Relaxed structures from a DFT study of Be on Si's site at the 30° Shockley partial in Si (Fd-3m)

They can include metastable forms and reference structures, such as a clean host or a free molecule. Learned potentials proposed many of the starting structures, and made any amorphous part.

The defect in the dipole's cell (BeSi575, charge -1, net moment 1 μB), relaxed in r2SCAN:
576
Lattice="20.5541 -18.8822 0.9265 19.5229 18.8822 -0.7957 0 0 15.3992" pbc="T T T"
Si 11.985 9.035 -0.317
Si 27.567 9.823 -0.265
Si 16.498 5.889 -0.151
Si 25.384 6.667 -0.178
Si 25.362 9.017 -0.185
Si 14.226 9.817 -0.199
Si 14.244 12.185 -0.173
Si 21.022 2.738 -0.05
Si 16.552 3.532 -0.087
Si 23.231 3.527 -0.077
Si 23.174 5.88 -0.127
Si 18.725 6.668 -0.124
Si 18.703 9.025 -0.136
Si 20.928 9.805 -0.133
Si 20.935 12.163 -0.102
Si 23.156 12.947 -0.13
Si 16.489 12.955 -0.109
Si 23.19 15.304 -0.063
Si 16.546 15.315 -0.035
Si 18.792 16.105 -0.013
Si 12.381 -0.412 0.139
Si 14.553 0.389 0.066
Si 21.124 0.384 0.055
Si 25.779 -2.756 0.235
Si 12.423 -2.779 0.265
Si 28.127 -6.656 0.396
Si 10.288 -6.036 0.435
Si 10.284 -3.727 0.436
Be 30.364 -3.448 0.361
Si 30.305 -5.702 0.53
Si 8.047 -6.727 0.556
Si 5.875 -2.774 0.672
Si 5.951 -0.393 0.85
Si 32.479 -2.724 0.891
Si 3.786 0.408 0.943
Si 39.547 -0.409 1.071
Si 37.354 0.395 1.126
Si 4.063 2.763 1.164
Si 6.331 3.531 1.243
Si 32.84 -0.401 1.302
Si 6.377 5.896 1.318
Si 33.117 3.607 1.435
Si 33.135 5.945 1.48
Si 8.626 6.652 1.517
Si 30.91 2.872 1.65
Si 28.702 6.715 1.607
Si 28.688 9.053 1.631
Si 10.875 9.854 1.583
Si 9.186 -0.624 1.717
Si 10.95 2.695 1.679
Si 13.134 5.882 1.681
Si 26.507 5.891 1.734
Si 15.351 9.033 1.738
Si 24.355 2.739 1.846
Si 13.174 3.518 1.761
Si 26.554 3.537 1.779
Si 19.842 5.88 1.81
Si 15.365 6.671 1.759
Si 22.06 6.662 1.799
Si 22.036 9.016 1.788
Si 17.585 9.811 1.786
Si 24.253 9.797 1.75
Si 24.252 12.147 1.777
Si 17.6 12.171 1.816
Si 19.831 12.953 1.832
Si 28.865 -0.419 1.912
Si 24.487 0.384 1.925
Si 17.681 2.743 1.861
Si 19.899 3.525 1.864
Si 19.881 15.311 1.905
Si 22.108 16.106 1.886
Si 15.599 -0.4 2.039
Si 22.281 -0.403 1.97
Si 11.246 0.368 2.036
Si 17.805 0.39 2
Si 17.961 -16.118 2.099
Si 20.186 -15.321 2.08
Si 20.185 -3.536 2.108
Si 15.727 -2.754 2.126
Si 22.404 -2.756 2.108
Si 20.24 -12.963 2.151
Si 15.822 -12.158 2.205
Si 22.469 -12.179 2.167
Si 15.823 -9.809 2.229
Si 22.49 -9.819 2.195
Si 18.039 -9.026 2.192
Si 24.722 -9.038 2.24
Si 18.019 -6.673 2.178
Si 24.72 -6.676 2.217
Si 13.571 -5.907 2.242
Si 20.237 -5.891 2.166
Si 13.528 -3.553 2.191
Si 26.964 -3.524 2.187
Si 29.218 -2.749 2.206
Si 11.387 -9.066 2.349
Si 26.953 -5.889 2.283
Si 9.169 -2.885 2.328
Si 30.903 0.613 2.255
Si 29.202 -9.847 2.397
Si 11.375 -6.728 2.371
Si 31.431 -6.649 2.429
Si 6.941 -5.957 2.501
Si 6.96 -3.618 2.547
Si 33.681 -5.894 2.667
Si 33.738 -3.524 2.719
Si 7.256 0.365 2.698
Si 36.006 -2.775 2.831
Si 2.715 -0.407 2.861
Si 0.523 0.397 2.915
Si 36.289 -0.42 3.047
Si 34.126 0.39 3.137
Si 7.477 2.706 3.151
Si 34.2 2.766 3.314
Si 32.028 6.715 3.424
Si 9.748 3.435 3.536
Si 29.795 3.714 3.54
Si 9.753 5.826 3.476
Si 29.788 6.022 3.543
Si 11.989 9.032 3.531
Si 11.988 6.652 3.58
Si 27.581 9.809 3.585
Si 14.318 2.737 3.727
Si 27.662 2.753 3.7
Si 16.493 5.885 3.7
Si 23.183 5.88 3.72
Si 18.72 6.666 3.727
Si 25.395 6.67 3.668
Si 18.702 9.024 3.712
Si 25.368 9.021 3.664
Si 14.226 9.818 3.653
Si 20.928 9.807 3.716
Si 14.243 12.189 3.673
Si 20.941 12.165 3.745
Si 23.164 12.95 3.718
Si 16.488 12.955 3.746
Si 27.719 0.379 3.811
Si 21.03 2.74 3.797
Si 16.544 3.527 3.765
Si 23.239 3.525 3.769
Si 16.546 15.315 3.825
Si 23.212 15.308 3.782
Si 18.786 16.105 3.847
Si 18.96 -0.397 3.915
Si 25.542 -0.408 3.893
Si 14.44 0.386 3.947
Si 21.166 0.387 3.891
Si 21.273 -16.116 3.998
Si 16.883 -15.313 4.048
Si 23.516 -15.322 4.022
Si 16.852 -3.54 4.05
Si 19.061 -2.751 4.022
Si 12.227 -0.429 4.046
Si 16.919 -12.958 4.112
Si 23.576 -12.962 4.095
Si 19.137 -12.172 4.085
Si 19.148 -9.815 4.113
Si 21.372 -9.033 4.116
Si 21.356 -6.676 4.1
Si 16.905 -5.893 4.103
Si 23.583 -5.899 4.124
Si 23.544 -3.543 4.05
Si 12.415 -2.775 4.122
Si 25.773 -2.755 4.076
Si 25.818 -12.186 4.16
Si 12.509 -9.836 4.245
Si 25.847 -9.818 4.18
Si 14.714 -9.03 4.164
Si 14.694 -6.681 4.155
Si 28.1 -6.654 4.24
Si 30.353 -3.451 4.249
Si 28.087 -9.035 4.295
Si 10.244 -5.916 4.293
Si 30.343 -5.84 4.342
Si 10.224 -3.554 4.3
Si 8.044 -6.727 4.408
Si 5.916 -2.792 4.514
Si 6.131 -0.43 4.637
Si 32.635 -2.741 4.662
Si 3.922 0.391 4.747
Si 30.938 0.611 4.71
Si 32.987 -0.408 5.031
Si 39.492 -0.409 4.962
Si 37.299 0.395 5.028
Si 4.082 2.755 5.003
Si 6.345 3.521 5.077
Si 6.386 5.889 5.159
Si 33.133 3.614 5.257
Si 33.139 5.95 5.327
Si 30.934 2.861 5.372
Si 8.631 6.649 5.362
Si 10.875 9.845 5.431
Si 10.922 2.681 5.545
Si 13.125 5.87 5.535
Si 28.698 6.719 5.506
Si 28.687 9.056 5.505
Si 13.159 3.502 5.616
Si 26.549 3.536 5.627
Si 26.503 5.892 5.588
Si 15.36 6.663 5.61
Si 22.062 6.662 5.644
Si 15.351 9.027 5.587
Si 22.035 9.015 5.636
Si 17.585 9.806 5.636
Si 24.251 9.796 5.599
Si 24.247 12.145 5.631
Si 28.991 -0.365 5.679
Si 17.685 2.745 5.707
Si 24.351 2.739 5.701
Si 19.902 3.527 5.711
Si 19.844 5.882 5.657
Si 17.605 12.166 5.664
Si 19.836 12.951 5.68
Si 22.121 16.106 5.728
Si 15.633 -0.401 5.844
Si 22.257 -0.405 5.845
Si 17.83 0.392 5.82
Si 24.456 0.384 5.818
Si 19.892 15.309 5.75
Si 20.181 -15.319 5.938
Si 17.953 -16.117 5.959
Si 20.236 -12.961 6.004
Si 22.466 -12.174 6.02
Si 22.489 -9.814 6.046
Si 18.04 -9.026 6.043
Si 18.016 -6.673 6.032
Si 20.234 -5.892 6.018
Si 13.534 -3.557 6.039
Si 20.184 -3.537 5.958
Si 26.929 -3.511 6.046
Si 15.732 -2.755 5.966
Si 22.403 -2.757 5.958
Si 11.09 0.349 5.987
Si 15.826 -12.155 6.051
Si 15.824 -9.807 6.08
Si 24.723 -9.033 6.092
Si 24.721 -6.669 6.066
Si 13.576 -5.909 6.084
Si 26.957 -5.88 6.139
Si 29.168 -2.696 6.112
Si 29.202 -9.85 6.248
Si 11.388 -9.069 6.174
Si 11.379 -6.732 6.172
Si 31.442 -6.654 6.317
Si 9.142 -2.874 6.306
Si 6.934 -5.96 6.356
Si 6.941 -3.623 6.426
Si 33.688 -5.897 6.525
Si 33.728 -3.529 6.611
Si 35.991 -2.767 6.685
Si 2.777 -0.406 6.66
Si 0.584 0.397 6.727
Si 7.09 0.394 6.652
Si 36.15 -0.402 6.939
Si 9.141 -0.621 6.961
Si 33.94 0.418 7.047
Si 7.448 2.725 7.022
Si 34.156 2.78 7.169
Si 9.745 5.832 7.331
Si 32.03 6.716 7.274
Si 9.732 3.443 7.392
Si 29.853 3.542 7.378
Si 29.831 5.903 7.386
Si 11.983 6.653 7.431
Si 11.988 9.034 7.386
Si 27.567 9.823 7.435
Si 27.663 2.759 7.549
Si 25.384 6.667 7.518
Si 25.362 9.017 7.513
Si 14.229 9.813 7.503
Si 14.25 12.181 7.528
Si 27.856 0.413 7.622
Si 14.332 2.736 7.574
Si 21.022 2.738 7.647
Si 16.552 3.533 7.613
Si 23.231 3.525 7.619
Si 16.498 5.89 7.55
Si 23.174 5.879 7.57
Si 18.725 6.668 7.577
Si 18.703 9.025 7.565
Si 20.928 9.805 7.567
Si 20.934 12.163 7.599
Si 23.155 12.947 7.571
Si 16.494 12.953 7.591
Si 23.19 15.304 7.639
Si 25.642 -0.399 7.72
Si 16.552 15.313 7.668
Si 18.796 16.105 7.69
Si 21.288 -16.116 7.842
Si 12.381 -0.412 7.839
Si 18.919 -0.399 7.775
Si 14.553 0.389 7.766
Si 21.124 0.384 7.751
Si 16.859 -15.32 7.903
Si 23.528 -15.324 7.863
Si 23.582 -12.964 7.939
Si 19.131 -12.175 7.937
Si 21.359 -6.675 7.949
Si 16.844 -3.538 7.9
Si 23.539 -3.536 7.903
Si 19.052 -2.752 7.871
Si 25.766 -2.749 7.938
Si 16.908 -12.962 7.964
Si 25.824 -12.192 8.005
Si 19.147 -9.817 7.964
Si 25.847 -9.822 8.029
Si 14.708 -9.034 8.015
Si 21.371 -9.033 7.968
Si 14.684 -6.684 8.008
Si 16.895 -5.892 7.955
Si 23.586 -5.894 7.976
Si 12.423 -2.779 7.964
Si 12.494 -9.82 8.095
Si 28.085 -9.038 8.147
Si 28.089 -6.656 8.1
Si 10.288 -6.036 8.135
Si 10.284 -3.727 8.136
Si 30.326 -3.441 8.136
Si 30.325 -5.833 8.208
Si 8.047 -6.727 8.255
Si 5.875 -2.774 8.373
Si 32.596 -2.72 8.539
Si 5.951 -0.393 8.55
Si 3.787 0.409 8.644
Si 39.548 -0.409 8.771
Si 37.355 0.394 8.826
Si 4.063 2.764 8.864
Si 6.332 3.531 8.943
Si 32.82 -0.378 8.988
Si 6.377 5.896 9.019
Si 33.114 3.605 9.136
Si 33.133 5.944 9.181
Si 8.626 6.651 9.218
Si 28.701 6.715 9.307
Si 28.688 9.053 9.331
Si 10.872 9.849 9.285
Si 9.186 -0.625 9.417
Si 10.95 2.694 9.379
Si 30.905 2.869 9.351
Si 13.134 5.882 9.382
Si 26.505 5.895 9.432
Si 15.35 9.035 9.443
Si 24.253 9.796 9.449
Si 24.352 2.741 9.544
Si 13.174 3.518 9.461
Si 26.55 3.542 9.479
Si 19.843 5.879 9.509
Si 15.365 6.671 9.46
Si 22.061 6.661 9.498
Si 22.037 9.015 9.488
Si 17.584 9.811 9.488
Si 24.252 12.146 9.476
Si 17.597 12.171 9.522
Si 19.829 12.952 9.534
Si 28.828 -0.382 9.634
Si 24.48 0.387 9.628
Si 17.682 2.743 9.56
Si 19.9 3.524 9.563
Si 19.879 15.31 9.609
Si 22.107 16.105 9.588
Si 15.6 -0.401 9.739
Si 22.275 -0.403 9.668
Si 11.247 0.367 9.736
Si 17.806 0.39 9.699
Si 17.961 -16.118 9.799
Si 20.187 -15.321 9.781
Si 20.18 -3.537 9.805
Si 15.729 -2.755 9.825
Si 22.397 -2.756 9.807
Si 20.239 -12.964 9.851
Si 15.821 -12.159 9.905
Si 22.469 -12.179 9.867
Si 15.822 -9.81 9.929
Si 22.488 -9.819 9.895
Si 18.038 -9.027 9.891
Si 24.721 -9.039 9.942
Si 18.018 -6.674 9.877
Si 24.712 -6.676 9.919
Si 13.571 -5.907 9.942
Si 20.236 -5.891 9.866
Si 13.529 -3.553 9.89
Si 26.904 -3.524 9.908
Si 11.387 -9.066 10.049
Si 26.944 -5.888 10
Si 9.169 -2.885 10.028
Si 29.13 -2.707 10
Si 30.888 0.61 9.967
Si 29.199 -9.848 10.103
Si 11.375 -6.728 10.071
Si 31.439 -6.648 10.179
Si 6.941 -5.958 10.2
Si 6.96 -3.619 10.247
Si 33.691 -5.902 10.372
Si 7.256 0.365 10.398
Si 33.728 -3.537 10.458
Si 36.001 -2.776 10.527
Si 2.714 -0.407 10.562
Si 0.523 0.397 10.616
Si 36.284 -0.421 10.745
Si 34.117 0.376 10.843
Si 7.477 2.706 10.851
Si 34.195 2.758 11.012
Si 32.027 6.714 11.125
Si 9.748 3.434 11.235
Si 29.791 3.712 11.242
Si 9.752 5.826 11.177
Si 29.788 6.021 11.243
Si 11.984 9.037 11.24
Si 11.986 6.654 11.28
Si 27.582 9.809 11.284
Si 14.319 2.736 11.427
Si 27.651 2.766 11.403
Si 16.493 5.884 11.4
Si 23.184 5.879 11.42
Si 18.721 6.665 11.427
Si 25.395 6.671 11.368
Si 18.703 9.023 11.413
Si 25.368 9.021 11.363
Si 14.222 9.822 11.357
Si 20.928 9.806 11.416
Si 14.233 12.193 11.394
Si 20.941 12.164 11.446
Si 23.165 12.949 11.417
Si 27.696 0.403 11.531
Si 21.03 2.739 11.497
Si 16.545 3.526 11.465
Si 23.239 3.525 11.47
Si 16.48 12.957 11.451
Si 16.528 15.316 11.533
Si 23.213 15.307 11.482
Si 18.774 16.105 11.548
Si 18.961 -0.397 11.615
Si 25.526 -0.403 11.599
Si 14.441 0.386 11.646
Si 21.166 0.386 11.593
Si 21.273 -16.117 11.698
Si 16.879 -15.318 11.748
Si 23.516 -15.322 11.722
Si 16.852 -3.54 11.749
Si 19.061 -2.751 11.722
Si 12.228 -0.429 11.745
Si 16.916 -12.961 11.812
Si 23.576 -12.963 11.795
Si 19.135 -12.174 11.785
Si 19.146 -9.817 11.813
Si 21.37 -9.034 11.817
Si 21.354 -6.677 11.8
Si 16.905 -5.893 11.803
Si 23.58 -5.898 11.83
Si 23.527 -3.541 11.753
Si 12.417 -2.775 11.822
Si 25.744 -2.751 11.799
Si 25.818 -12.186 11.861
Si 12.509 -9.836 11.944
Si 25.845 -9.818 11.882
Si 14.713 -9.03 11.864
Si 14.694 -6.681 11.855
Si 28.084 -9.034 12.001
Si 28.093 -6.653 11.956
Si 10.244 -5.916 11.993
Si 10.226 -3.555 11.999
Si 30.307 -3.43 12.017
Si 8.045 -6.727 12.107
Si 30.327 -5.822 12.073
Si 5.916 -2.793 12.214
Si 6.13 -0.431 12.337
Si 32.604 -2.743 12.384
Si 3.922 0.39 12.447
Si 30.921 0.598 12.424
Si 32.976 -0.411 12.74
Si 39.488 -0.409 12.661
Si 37.294 0.392 12.73
Si 4.082 2.755 12.703
Si 6.345 3.52 12.776
Si 6.385 5.888 12.86
Si 33.129 3.607 12.957
Si 33.138 5.945 13.025
Si 30.929 2.853 13.072
Si 8.63 6.649 13.062
Si 10.867 9.861 13.135
Si 10.922 2.681 13.244
Si 13.125 5.871 13.234
Si 28.698 6.719 13.206
Si 28.688 9.056 13.205
Si 13.159 3.502 13.315
Si 26.546 3.542 13.334
Si 26.501 5.895 13.291
Si 15.359 6.663 13.309
Si 22.063 6.661 13.344
Si 15.35 9.027 13.289
Si 22.036 9.015 13.336
Si 17.584 9.806 13.335
Si 24.252 9.795 13.299
Si 24.248 12.144 13.33
Si 28.97 -0.402 13.365
Si 17.686 2.744 13.406
Si 24.349 2.74 13.404
Si 19.903 3.526 13.411
Si 19.845 5.881 13.357
Si 17.603 12.167 13.366
Si 19.835 12.951 13.379
Si 19.888 15.309 13.448
Si 22.118 16.106 13.426
Si 15.634 -0.401 13.544
Si 22.255 -0.404 13.549
Si 17.831 0.391 13.52
Si 24.453 0.386 13.526
Si 20.178 -15.321 13.637
Si 17.95 -16.12 13.659
Si 20.235 -12.962 13.704
Si 22.465 -12.174 13.72
Si 22.49 -9.814 13.745
Si 18.039 -9.027 13.743
Si 18.017 -6.674 13.731
Si 20.234 -5.892 13.719
Si 13.536 -3.557 13.739
Si 20.181 -3.537 13.661
Si 26.949 -3.494 13.737
Si 15.733 -2.755 13.667
Si 22.399 -2.757 13.665
Si 11.09 0.348 13.686
Si 15.825 -12.157 13.751
Si 15.824 -9.809 13.779
Si 24.723 -9.03 13.794
Si 24.728 -6.666 13.768
Si 13.577 -5.91 13.784
Si 11.388 -9.069 13.874
Si 11.379 -6.732 13.872
Si 26.959 -5.866 13.855
Si 29.181 -2.699 13.935
Si 29.201 -9.851 13.953
Si 9.143 -2.874 14.006
Si 31.409 -6.636 14.063
Si 6.935 -5.96 14.055
Si 6.942 -3.623 14.125
Si 33.66 -5.884 14.239
Si 33.676 -3.515 14.36
Si 35.959 -2.768 14.392
Si 2.775 -0.407 14.359
Si 0.581 0.396 14.426
Si 7.09 0.394 14.352
Si 36.146 -0.405 14.64
Si 9.141 -0.621 14.66
Si 7.447 2.724 14.721
Si 33.936 0.413 14.757
Si 34.155 2.775 14.868
Si 9.745 5.832 15.03
Si 32.03 6.714 14.972
Si 9.732 3.443 15.091
Si 29.852 3.541 15.077
Si 29.832 5.901 15.085
Si 11.983 6.655 15.129
Si 27.665 2.753 15.249
Si 27.867 0.406 15.317
Si 14.332 2.737 15.273
Si 25.651 -0.404 15.422
Si 21.286 -16.118 15.541
Si 18.919 -0.399 15.477
Si 16.856 -15.321 15.602
Si 23.526 -15.326 15.562
Si 23.58 -12.967 15.638
Si 19.13 -12.175 15.637
Si 21.361 -6.674 15.649
Si 16.844 -3.538 15.602
Si 23.547 -3.535 15.605
Si 19.053 -2.752 15.574
Si 16.908 -12.962 15.664
Si 25.821 -12.194 15.704
Si 19.147 -9.817 15.663
Si 25.848 -9.826 15.727
Si 14.708 -9.034 15.715
Si 21.372 -9.032 15.667
Si 14.684 -6.684 15.707
Si 16.895 -5.892 15.655
Si 23.588 -5.893 15.676
Si 12.494 -9.821 15.794
Si 28.08 -9.033 15.846
